DFT results

monoclinic HfO$_{2}$, $\mathrm{N_{i}}$–$\mathrm{F_{O}}$, charge +1, spin 1/2, on the O site with 3 Hf at a mean 2.08 Å, about C1 symmetry, nucleus: F with 3 Hf at 2.15 to 2.26 Å and 1 O at 2.45 Å, part of the defect, 2.54 Å from the atom with the most spin
functional: hybrid DFT (HSE06)
remark: this charge is never the stable one; in a test radical the isotropic part was over 25% off the all-electron value
¹⁹F isotropic hyperfine interaction A$_{iso}$: 0.98 MHz
axial component b of the fluorine-19 hyperfine interaction (A∥ = a$_{iso}$ + 2b): 6.35 MHz

low quartz (SiO$_{2}$), $\mathrm{F_{O}}$–$\mathrm{As_{Si}}$, charge +1, spin 1/2, about C1 symmetry, nucleus: F with 1 Si at 1.58 Å, part of the defect, 2.97 Å from the atom with the most spin
functional: PBEsol on HSE06 geometries
remark: this charge is never the stable one; in a test radical the isotropic part was over 25% off the all-electron value
¹⁹F isotropic hyperfine interaction A$_{iso}$: 15.4 MHz
axial component b of the fluorine-19 hyperfine interaction (A∥ = a$_{iso}$ + 2b): 3.36 MHz